DFT results

Crystal	Space group	System	Method	Work function [eV]
tetragonal CsO2	I4/mmm	(001) facet, 10.7 Å thin film	DFT (PBEsol)	4.16